Calculated properties

Q: What does rVV10 give for monoclinic AlB7N4P4 (#8)?
A: The volume per atom is 11.2 A^3/atom.

Q: What does r2SCAN give for FeAl5 (P21/m)?
A: The density of electronic states g(E) within roughly 0.4 eV on either side of the Fermi level is 0.332 states/eV per atom.

Q: What does PBEsol+D3 give for a (0 1 0) slab of orthorhombic SiC (#38) (6.3 Å thick film)?
A: The work function is 4.39 eV.
In the lab, SiC (phase not stated) shows a work function of 3.5 eV (effective Richardson value, thermionic emission).

Task: estimate the PBEsol result for the (110) surface of Mg2Au3Bi (P4/mmm) (7.1 Å film).
Answer: surface energy 0.75 J/m²